Calculations on ordered Mg0.5Zn0.5Se (R-3m) (+3.38% [11-20]/[0001] shear strain) with SevenNet-l3i5 (machine-learned potential) yield a strain energy Es of 0.848 meV per atom and a stress in shear of 0.455 GPa.